{"formula": "L12 Cu3Au", "case": "(111) surface, 6.4 Å thick film", "xc": "DFT (PBE)", "remark": "doubtful: it includes the strain energy of another functional's geometry", "γ_surf [J m-2]": 1.11}
{"formula": "Sn2NiPd", "sg": "Pmn21", "case": "(100) surface, 7.7 Å thick film", "xc": "PET-OMat-S (machine-learned potential)", "γ_surf [J m-2]": 0.99}
{"formula": "hexagonal zinc telluride", "sg": "P63mc", "case": "(11-20) surface, 8.6 Å thick film", "xc": "PET-MAD-S 1.6 (machine-learned potential)", "γ_surf [J m-2]": 0.31, "observed": "ZnTe (F-43m): surface energy 0.56 J/m² ((110) face, fracture energy, fracture experiments)"}
{"formula": "PtKCsCl3Br3", "sg": "R3m", "case": "(11-20) surface, 3.7 Å thick film", "xc": "DFT (PBEsol)", "remark": "doubtful: it includes the strain energy of another functional's geometry", "γ_surf [J m-2]": 0.14}
{"formula": "MnCo2Ge", "sg": "Fm-3m", "case": "(110) surface, 8.0 Å film", "xc": "PET-OMat-S (machine-learned potential)", "γ_surf [J m-2]": 1.89}
{"formula": "GaSr2SbO6", "sg": "I4/m", "case": "(100) surface, 8.3 Å thick film", "xc": "MACE-MPA-0+D3(BJ) (machine-learned potential)", "γ_surf [J m-2]": 1.38}
{"formula": "B2 CoFe", "sg": "Pm-3m", "case": "(110) surface, 11.9 Å film", "xc": "DFT (PBEsol)", "γ_surf [J m-2]": 2.66}
{"formula": "LaSi2TaO8", "sg": "I-4m2", "case": "(100) surface, 10.3 Å thick film", "xc": "SevenNet-0 (machine-learned potential)", "γ_surf [J m-2]": 0.37}